First-principles data

Crystal  Space group  System  Method  Remark  Result
MgGa2HfO6  R3  -  MACE-MPA-0 (machine-learned potential)  -  lowest optical phonon at the zone centre (negative if imaginary) 119.7 cm⁻¹
Li2CdPbBr6  R3  -  r2SCAN  -  hole mass (harmonic mean over directions) 1.448 m_e
sodium ozonide  P21  -1% [001] uniaxial strain  r2SCAN  doubtful: the differences between the cells may be largely numerical noise or rounding; without LO-TO splitting  highest zone-center phonon frequency 1083 cm-1
NiAgIn4  P4/mmm  -  PET-OMat-S (machine-learned potential)  -  volume 22.5 Å³/atom
Au2SnBr6  R-3  at 4 GPa  vdW-DF3-opt1  -  volume 24.7 Å³/atom
TiCuAl4  I4/mmm  -  PET-MAD-S 1.6 (machine-learned potential)  -  shear modulus (Hill average) 36.70 GPa; Young's modulus (Hill average) 94.68 GPa; elastic constant C11 88.60 GPa; elastic constant C12 67.80 GPa; elastic constant C13 55.53 GPa; elastic constant C33 151.7 GPa
HgSn2ZnTe4  C2/m  -  r2SCAN  -  formation energy -0.20 eV/atom
lanthanum fluoride sulfide  P4/nmm  -  r2SCAN  -  shear modulus (Hill average) 47.54 GPa; Young's modulus (Hill average) 122.9 GPa; elastic constant C11 162.7 GPa; elastic constant C12 65.79 GPa; elastic constant C13 72.84 GPa